{"compound": "non-crystalline In–Ga–Zn oxide with [In]:[Ga]:[Zn] = 1:1:4", "system": "Zn atom (bonded to 5 O; 3.81 Å from the defect) at an O vacancy holding two H (charge 0; as two H on metals; the missing O was bonded to 1 Ga and 2 Zn; nearest metals Zn at 1.8 Å, Zn at 1.9 Å, Ga at 2.4 Å, Zn at 3.3 Å and Ga at 3.3 Å)", "method": "DFT-r2SCAN", "remark": "such values missed their lab check; a learned potential made the glass; the sign means little, as η is near 1", "C_Q(⁶⁷Zn) [MHz]": -16.1, "quadrupolar asymmetry": 0.99}
{"compound": "amorphous InGaZnO4 of low density (5.24 g/cm³)", "system": "Zn atom (bonded to 4 O; 3.94 Å from the defect) at an O vacancy (charge +2; the missing O was bonded to 2 Ga and 2 Zn; nearest metals Zn at 1.8 Å, Zn at 2.5 Å, Ga at 2.5 Å, Ga at 2.6 Å and Zn at 3.5 Å)", "method": "HSE06 on r²SCAN geometries", "remark": "such values missed their lab check; a learned potential made the glass; includes a lasting rearrangement of the glass; the sign means little, as η is near 1", "C_Q(⁶⁷Zn) [MHz]": 20.1}
{"compound": "non-crystalline In–Ga–Zn oxide with [In]:[Ga]:[Zn] = 2:1:1", "system": "Zn atom (bonded to 4 O at 1.89 to 2.05 Å), defect-free, quenched sample 6", "method": "r²SCAN with semicore states", "remark": "such values missed their lab check; a learned potential made the glass", "C_Q(⁶⁷Zn) [MHz]": 29.3}
{"compound": "non-crystalline In–Ga–Zn oxide with [In]:[Ga]:[Zn] = 3:1:2", "system": "Zn atom (bonded to 4 O; 3.92 Å from the defect) at interstitial H (charge -1; as a hydroxyl; nearest metals In at 2.3 Å, In at 2.4 Å, In at 2.4 Å, In at 2.8 Å and In at 2.9 Å)", "method": "LAK on r²SCAN geometries", "remark": "such values missed their lab check; a learned potential made the glass; it may ionize in a larger cell; metals trap two of the electrons, and in HSE06 such forms are almost never as stable as charge +1", "C_Q(⁶⁷Zn) [MHz]": -20.3}